Computed values

Compound & Space group & Method & Result \\
\hline
LaAl2C2 & P-3m1 & DFT-r2SCAN & plasma frequency 4.53 eV; rms Fermi velocity 7.06 ×10⁵ m/s; resistivity times mean free path 17.2 ×10⁻¹⁶ Ω m²; lowest plasma frequency 1.28 eV; highest plasma frequency 5.47 eV; resistivity times mean free path along best axis 11.9 ×10⁻¹⁶ Ω m² \\
ordered Cs0.5K0.375Na0.125Cl & R-3m, no. 166 & DFT-r2SCAN & r2SCAN gap without the coupling 5.51 eV \\